Calculations on the (112) surface of Mn2CoSi in I-4m2 with r²SCAN yield an E_surf of 1.74 J/m².
With r2SCAN+U+rVV10, we obtain for VMg2Cl6 in C2/m a magnetic moment per atom of 0.00 μB/atom.
With r2SCAN+rVV10, we obtain for the (102) surface of ZnBa2Se3 in Pnma an E_surf of 0.67 J/m².
Calculations on Ca2PI in R-3m with a photovoltaic cell's simulation (drift-diffusion, with HSE06's gap and AMSET on r2SCAN's bands) yield a photovoltaic efficiency η in sunlight of 4.4 %, a fill factor (FF) under sunlight of 84 %, a short-circuit responsivity under the solar spectrum of 33 mA/W and an open-circuit voltage under solar illumination of 1.60 V.
Calculations on the (011) surface of RhCo2S4 in Imma with r²SCAN yield an E_surf of 1.17 J/m².
With r2SCAN+rVV10, we obtain for the (100) surface of ZrRhSb in F-43m an E_surf of 2.03 J/m².
Calculations on the (131) surface of Pb2Na13 in P-1 with r²SCAN yield an E_surf of 0.26 J/m².
Calculations on Sn13Co2 in P-1 with r²SCAN yield a shear elastic modulus of 24 GPa and an elastic modulus of 62 GPa.
Calculations on CuPN2 in I-42d with AMSET (on r2SCAN's bands) yield an electron mobility in the cell of 623.1 cm²/(V s) and a hole mobility in the cell of 19.3 cm²/(V s).
With HSE, we obtain for SrB4S7 in Pmn21 a theoretical minimum direct band gap of 3.87 eV, a mass density of 3.07 g/cc and an energy above the lowest-energy combination of other phases of 23 meV per atom.
Calculations on the (001) surface of Hg2GeSe4 in I-4 with r2SCAN+rVV10 yield an E_surf of 0.38 J/m².
With r2SCAN+rVV10, we obtain for BaSi2O2N2 in Pbcn a bulk modulus B of 110 GPa.